Computed values

## rhombohedral ordered SnSi<sub>1.5</sub>Ge<sub>0.5</sub>C<sub>2</sub> (R3m), under 6 GPa pressure
PET-OMat-S (machine-learned potential) results
lowest optical phonon frequency at Γ (imaginary shown as negative): 67.08 cm^-1